Simulation summary

According to DFT-r2SCAN, ordered Ta₀.₄Nb₀.₆N [R3̄m] (at 10 GPa) has a density of states within about 0.2 eV of the Fermi energy of 0.422 states/eV per atom.
At the DFT-PBE level, Cu₂InSb [Pmma] (on the lattice of Ni2InSb) shows a density of states within about 0.2 eV of the Fermi energy of 0.309 states/eV per atom.
At the DFT-PBEsol level, B₂BaGa₂ [I4/mmm] shows a density of states within about 0.2 eV of the Fermi energy of 0.458 states/eV per atom.
At the rSCAN level, CoFeNiPt [P4/mmm] shows a density of states within about 0.2 eV of the Fermi energy of 0.498 states/eV per atom, a spin polarization around the Fermi energy of -38.90 % and a largest atomic spin magnetic moment of 3.127 μ_B.